[rev-vdW-DF2] the reaction CH* → C* + H* on Al-terminated RuAl(100) (remark: not checked against measurements): reaction energy at infinite separation of the adsorbed species = 0.53 eV